Computed values

[r²SCAN] YRu6P4 (space group P-6m2): density of states within about 0.4 eV of the Fermi level = 0.434 states/eV per atom
[BEEF-vdW] Cs2VF6 (space group Fm-3m), vanadium-site Cr, on 1 of 4 sublattice sites: net spin moment of the cell = 5 μB, largest spin moment on one atom = 2.412 μB
[OFR2] CaY2Ru (space group P4/mmm) (remark: doubtful): mean Fermi velocity = 2.734 10⁵ m/s
[r²SCAN] Ca3Mg4La (space group P4/mmm), (110) surface, 11.1 Å film: surface energy = 0.67 J/m2
[GGA-PBEsol] Cs4KCuO2Se (space group P4/mmm), Se-site Br, on 1 of 4 sublattice sites (remark: doubtful: the moment doesn't fit the electron count, so bands are partly filled on this k-mesh): net spin moment of the cell = 0.750 μB, largest spin moment on one atom = 0.008 μB
[HISS] Fe6AlGe (space group P-6m2) (remark: doubtful: the cells may be in different spin or electronic states, so their differences needn't come from the stated change): density of states within about 0.4 eV of the Fermi level = 0.302 states/eV per atom, spin polarisation near the Fermi level = -23.96 %, largest spin moment on one atom = 3.048 μB
[HSE] CuAuSn (space group F-43m) (remark: doubtful: it includes the strain energy of another functional's geometry): formation energy = -0.03 eV/atom
[GGA-PBEsol] Rh3NiGa2 (110) surface (space group P4/mmm), 8.4 Å thick: net magnetic moment = 0.21 μB/atom
[MACE-MPA-0 (machine-learned potential)] SrBi2O4 (space group C2/m), Pd substituting for Bi (site 2 of 2), 1 in 8 (remark: doubtful: it includes the strain energy of another functional's geometry): substitution energy = 2.64 eV
[r²SCAN] Mg3In2Ga, thin (010)-oriented layer, ~14 Å thick ({110} of the parent tetragonal lattice), outermost Ga replaced by Ge (remark: doubtful): density of states within about 0.2 eV of the Fermi level = 0.364 states/eV per atom
[GGA-PBEsol] Ca6SnSiO2 (space group P4/mmm): energy of mixing from Ca3SnO and Ca3SiO in the Pm-3m structure = 3.043 meV/atom
[r²SCAN] Ga5N2As2Sb (11-20) surface (space group R3m), 7.4 Å thick: electron affinity = 3.72 eV
[PET-OMat-S+D3(BJ) (machine-learned potential)] CaMgGe (001) surface (space group Pnma), 16.6 Å thick: surface energy = 1.08 J/m2
[r²SCAN+D3(BJ)] 2H-WS2 (space group P63/mmc), Sn substituting for S, 1 in 16: lattice constant a = 3.164 Å, lattice constant c = 12.93 Å, mean distance from the doped site to its 3 nearest neighbours = 2.959 Å, change in volume per atom = 3.941 %
[r²SCAN] NbPtCu, (11-20) film, about 9 Å thick, with Ni for the outermost Cu: work function = 4.66 eV
[r²SCAN] AsSeCl (space group C2/m), sheet, 3 layers: calculated smallest direct gap = 1.412 eV